Calculated properties

[DD-PBE0 on HSE06 geometries] AlN, calcium dopant on an aluminum site paired with a zinc dopant on an aluminum site, charge 0, spin 1, about C1 symmetry, nucleus: Ca with 5 N at 2.17 to 2.82 Å, part of the defect, 2.23 Å from the atom with the most spin: ⁴³Ca quadrupolar coupling constant C_Q = -3.43 MHz, atomic spin population (Voronoi partitioning) = 0.085 electrons
[PBEsol on HSE06 geometries] beta-Ga2O3 (C2/m), Ca on Ga's site next to Ge on Ga's site, charge +1, spin 1/2, on the Ga site with 4 O at a mean 1.84 Å and the Ga site with 6 O at a mean 2.00 Å, about C1 symmetry, nucleus: Ca with 6 O at 2.18 to 2.31 Å, part of the defect, 2.31 Å from the atom with the most spin: ⁴³Ca quadrupolar coupling constant C_Q = -2.87 MHz, atomic spin population (Voronoi partitioning) = -0.002 electrons
[hybrid DFT (HSE06)] monoclinic HfO2, calcium dopant on a hafnium site paired with a sulfur dopant on an oxygen site, charge +1, spin 1/2, on the O site with 3 Hf at a mean 2.08 Å, about C1 symmetry, nucleus: Ca with 6 O at 2.15 to 2.42 Å and 1 S at 2.68 Å, part of the defect, 2.68 Å from the atom with the most spin (remark: this charge is never the stable one): ⁴³Ca quadrupolar coupling constant C_Q = -3.35 MHz, quadrupolar asymmetry parameter η_Q = 0.48, atomic spin population (Voronoi partitioning) = 0.020 electrons, l = 1 component of the spin population in the atom's PAW sphere = 0.001 electrons, integrated d spin density inside the atomic PAW sphere = 0.009 electrons
[DD-PBE0 on HSE06 geometries] bixbyite Y2O3, calcium dopant on an yttrium site paired with a zirconium dopant on an yttrium site, charge -1, spin 1/2, on the Y site with 6 O at a mean 2.28 Å and the Y site with 6 O at a mean 2.28 Å, about C1 symmetry, nucleus: Ca with 6 O at 2.35 to 2.44 Å, part of the defect, 3.57 Å from the atom with the most spin: ⁴³Ca quadrupolar coupling constant C_Q = -4.16 MHz, atomic spin population (Voronoi partitioning) = 0.001 electrons